crystal & system & functional & remark & result \\
\hline
hydroxylated hexagonal La2O3(0001), with 10.0 OH per nm² & Si atom (in Cl5Si2; bonded to 2 Cl and Si, and to O of the surface) of the adsorbed product of the step O-H* + Si2Cl6 → O-Si(SiCl3)Cl2* + HCl (SiCl3 = trichlorosilyl), coverage 0.83 per nm² & PBEsol ΔSCF on r²SCAN+rVV10 geometries & not checked against measurements; one of several forms of this termination; the surface is metastable, as it has a lower form; the product may have lower forms; a little less sure, as it converged slowly & Si 2p3/2 binding energy shift relative to Si bonded to 3 Cl and Si in gas-phase Si$_2$Cl$_6$ -3.71 eV \\
hydroxylated anatase TiO2(001), with 4.7 terminal OH per nm² & Si atom (in C7H20NSi, which has no bond to the surface; bonded to 3 C and N) of reacted SiMe3(NEt2) (turned into C7H20NSi (with H from the slab, with no bond to the surface)), coverage 0.78 per nm² & r²SCAN ΔSCF on r²SCAN+rVV10 geometries & not checked against measurements; the real surface's full reconstruction is left out; other products may be lower & core-level Si 2p3/2 binding-energy shift (relative to Si bonded to N and 3 C in gaseous SiMe3(NEt2)) 1.53 eV; initial-state part of the Si 2p3/2 shift (relative to Si bonded to N and 3 C in gaseous SiMe3(NEt2)) 2.43 eV; final-state (screening) part of the Si 2p3/2 shift (relative to Si bonded to N and 3 C in gaseous SiMe3(NEt2)) -0.90 eV \\
bare (10$\bar{1}$0) facet of hexagonal wurtzite ZnO & Si atom (in Cl2Si; bonded to 2 Cl, and to 2 O of the surface) of the adsorbed product of the step SiCl3* → SiCl2* + Cl* (earlier: Si2Cl6 dissociates at its bond to SiCl3; SiCl3 = trichlorosilyl), adsorbed at a surface density of 0.75 × 10¹⁴ per cm² & PBEsol ΔSCF on r²SCAN+rVV10 geometries & not checked against measurements; the product may have lower forms & Si 2p3/2 binding energy shift relative to Si bonded to 3 Cl and Si in gas-phase Si$_2$Cl$_6$ -1.26 eV \\
(101)-oriented α-cristobalite SiO$_2$ with 4.9 × 10¹⁴ surface F atoms/cm² & Si atom (bonded to 2 N and 2 C) of intact adsorbed SiMe2(NMe2)2, adsorbed at a surface density of 0.61 × 10¹⁴ per cm² & r²SCAN ΔSCF on r²SCAN+rVV10 geometries & not checked against measurements & ΔBE(Si 2p3/2) relative to Si bound to 2 N and 2 C in BDMADMS vapor 1.39 eV; initial-state part of the Si 2p3/2 shift (relative to Si bonded to 2 N and 2 C in gaseous SiMe2(NMe2)2) 2.02 eV; final-state (screening) part of the Si 2p3/2 shift (relative to Si bonded to 2 N and 2 C in gaseous SiMe2(NMe2)2) -0.63 eV \\
(001) facet of monoclinic-phase HfO$_2$, fluorinated to 7.6 bridging F per nm² & Si atom (in H6NSi2; bonded to 3 H and N; one of 2 alike) of reacted trisilylamine (split into H6NSi2 (on Hf) and SiH3 (on O)), adsorbed at a surface density of 0.95 × 10¹⁴ per cm² & r²SCAN ΔSCF on r²SCAN+rVV10 geometries & not checked against measurements; one of several forms of this termination; the surface is metastable, as it has a lower form; other products may be lower & ΔBE(Si 2p3/2) vs. Si bonded to 3 H and N in SiH$_3$(NSi$_2$H$_6$)(g) -0.94 eV; initial-state Si 2p3/2 core-level binding-energy shift (reference: Si bonded to 3 H and N in gaseous SiH$_3$(NSi$_2$H$_6$)) 0.29 eV; final-state (screening) contribution to the Si 2p3/2 core-level shift relative to Si bonded to 3 H and N in gaseous SiH$_3$(NSi$_2$H$_6$) -1.23 eV \\
hydroxylated α-Al$_2$O$_3$(0001) (15.3 bridging OH/nm²) & Si atom (in Cl4Si2; bonded to Cl and Si, and to 2 O of the surface) of the adsorbed product of the step O-H* + O-Si(SiCl3)Cl2* → (O)2Si(SiCl3)Cl* + HCl (earlier: Si2Cl6 binds at O-H and loses Cl as HCl; SiCl3 = trichlorosilyl), adsorbed at a surface density of 0.73 × 10¹⁴ per cm² & PBEsol ΔSCF on r²SCAN+rVV10 geometries & not checked against measurements; the product may have lower forms & Si 2p3/2 binding energy shift relative to Si bonded to 3 Cl and Si in gas-phase Si$_2$Cl$_6$ -3.05 eV \\
clean W(110) surface & Si atom (bonded to 2 H, and to 3 W of the surface) of intact adsorbed Si2H6, adsorbed at a surface density of 0.88 × 10¹⁴ per cm² & r²SCAN ΔSCF on r²SCAN+rVV10 geometries & not checked against measurements; partly dissociated, with a bond stretched by over 18%; at best metastable, as a reacted form is lower & Si 2p3/2 binding energy shift with respect to Si bound to 3 H and another Si in gaseous Si$_2$H$_6$ (adsorbate-free surface's work function added) -1.73 eV; initial-state term of ΔE$_B$(Si 2p3/2) relative to Si bonded to 3 H and Si in gaseous Si$_2$H$_6$ (adsorbate-free work function φ added to the surface E$_B$) 1.41 eV; screening contribution to the Si 2p3/2 binding energy shift with respect to Si bound to 3 H and Si in gaseous Si$_2$H$_6$ (adsorbate-free surface work function added) -3.14 eV \\
bare β-Ga2O3(010) & Si atom (in Cl4Si2; bonded to 2 Cl and Si, and to O of the surface; Si-Cl 2.05 to 2.09 Å, Si-Si 2.36 Å, Si-surface O 1.64 Å) of reacted Si2Cl6 (split into Cl4Si2 (on O) and 2 × Cl (on Ga)), coverage 0.73 per nm² & PBEsol ΔSCF on r²SCAN+rVV10 geometries & not checked against measurements; the surface is metastable, as it has a lower form; other products may be lower & Si 2p3/2 binding energy shift relative to Si bonded to 3 Cl and Si in gas-phase Si$_2$Cl$_6$ -1.43 eV \\
clean Al(111) surface & Si atom (in SiH2; bonded to 2 H, and to 2 Al of the surface) of the adsorbed product of the step SiH3* → SiH2* + H* (earlier: SiH4 dissociates at its bond to H), adsorbed at a surface density of 0.91 × 10¹⁴ per cm² & r²SCAN ΔSCF on r²SCAN+rVV10 geometries & not checked against measurements; the product may have lower forms & work-function-corrected Si 2p3/2 binding energy shift vs. Si with 4 bonded H neighbours in SiH$_4$ vapour (Φ of the adsorbate-free surface added) -4.23 eV; initial-state Si 2p3/2 binding energy shift (vs. Si bound to 4 H in gaseous SiH$_4$, work function of the adsorbate-free surface added) -0.24 eV; final-state (FS) term of the Si 2p3/2 CLS (ref. Si bound to 4 H in SiH$_4$ gas, adsorbate-free surface WF added) -3.99 eV \\
Ir(111), with a quarter layer of O in fcc hollows (2×2) & Si atom (bonded to 4 Br, and to O and Ir of the surface) of intact adsorbed SiBr4, coverage 0.98 per nm² & RPBE ΔSCF on r²SCAN+rVV10 geometries & not checked against measurements; at best metastable, as a reacted form is lower & work-function-corrected Si 2p3/2 binding energy shift vs. Si with 4 bonded Br neighbours in SiBr$_4$ vapour (Φ of the adsorbate-free surface added) -2.56 eV \\
bare AlN(10-10) & Si atom (bonded to 3 H and N) of intact adsorbed SiH3(NiPr2), coverage 1.08 per nm² & r²SCAN ΔSCF on r²SCAN+rVV10 geometries & not checked against measurements; at best metastable, as a reacted form is lower & ΔBE(Si 2p3/2) vs. Si bonded to 3 H and N in SiH$_3$(NiPr$_2$)(g) 0.49 eV; initial-state Si 2p3/2 core-level binding-energy shift (reference: Si bonded to 3 H and N in gaseous SiH$_3$(NiPr$_2$)) 1.99 eV; final-state (screening) contribution to the Si 2p3/2 core-level shift relative to Si bonded to 3 H and N in gaseous SiH$_3$(NiPr$_2$) -1.50 eV \\
clean MgO(100) surface & Si atom (bonded to 3 H and N, and to O of the surface) of intact adsorbed SiH3(NMe2), adsorbed at a surface density of 0.71 × 10¹⁴ per cm² & r²SCAN ΔSCF on r²SCAN+rVV10 geometries & not checked against measurements & core-level Si 2p3/2 binding-energy shift (relative to Si bonded to 3 H and N in gaseous SiH3(NMe2)) -1.36 eV; initial-state part of the Si 2p3/2 shift (relative to Si bonded to 3 H and N in gaseous SiH3(NMe2)) -0.01 eV; final-state (screening) part of the Si 2p3/2 shift (relative to Si bonded to 3 H and N in gaseous SiH3(NMe2)) -1.35 eV \\